SevenNet-l3i5 (machine-learned potential) predicts that Na3NbS4 [P-43m, #215] has a bulk modulus of 6 GPa.
GW (G₀W₀@PBE) gives half-Heusler TiCoAs [F-43m, #216] (at 5 GPa) a calculated smallest direct gap of 2.255 eV.
GGA-PBE predicts that Al4SbP3 [P-43m] (+2% uniaxial strain along [001]) (remark: without LO-TO splitting) has a highest zone-center phonon of 399 cm⁻¹.
r²SCAN gives CuZnO2 [P3m1, #156] a lowest optical phonon at the zone centre (negative if imaginary) of 79.34 cm⁻¹.
PET-OMat-S (machine-learned potential) gives Ga4PBiSb2 [I-4, #82] a lowest optical phonon at the zone centre (negative if imaginary) of 49.62 cm⁻¹.
GGA-PBEsol predicts that SnSi9 [I-4, #82] has a calculated smallest direct gap of 1.086 eV.
GGA-PBEsol gives ilmenite (TiFeO3) a formation energy of -2.3 eV per atom. In the lab, it shows a formation enthalpy of -1246.4 kJ/mol (298 K).
GGA-PBE gives NaLiNb2O6 [R3] (+1% biaxial strain in the (0001) plane) (remark: doubtful: the k-points may have missed a band edge, or a crossing of bands) an electron effective mass of 1.61 electron masses.
r²SCAN gives GaAlSb2 [P-4m2] an electron effective mass of 0.13 electron masses.
SCAN gives FeCoPtNi [Pmmm, #47] (+1.6% biaxial strain in the (001) plane, other dimensions held) a calculated band gap of 0.0 eV.
GGA-PBE gives Mg4Nd6Co12Pd [Im-3m, #229] a lattice constant a of 9.352 Å.
GGA-PBEsol predicts that Cs2AuInBr6 [P4/mmm, #123] has a lattice constant a of 5.424 Å, a lattice constant c of 11.12 Å, a density of 5.364 g/cm³ and a mean distance to the nearest neighbour of 2.912 Å.
PET-MAD-S 1.6 (machine-learned potential) gives BaSrCl4 [P4/mmm, #123] an elastic constant C44 of 9.40 GPa, a Poisson's ratio (Hill average) of 0.331, a longitudinal speed of sound in a polycrystal of 4.018 km/s, a transverse speed of sound in a polycrystal of 2.020 km/s and an elastic Debye temperature of 215.5 K.
rigid-ion Morse (force field) gives Si2GeO6 [C222] (-1.6% biaxial strain in the (001) plane) an energy relative to the unstrained cell of 3.160 meV/atom and a mean in-plane stress, positive in tension of -2.138 GPa.
r²SCAN+rVV10 gives AlB2N3 [Fmm2, #42] (at 1 GPa) a lowest optical phonon at the zone centre (negative if imaginary) of -61.28 cm⁻¹.
PET-OMat-S (machine-learned potential) predicts that Co4NiSi10 [I4/m, #87] has a volume of 13 Å³ per atom.